Calculated properties

LaAlSeS (Pm)
functional: DFT-LDA
remark: doubtful: it includes the strain energy of another functional's geometry
E$_{mix}$ (ref. LaAlSe$_2$ and LaAlS$_2$, both P21/m): 18.77 meV atom⁻¹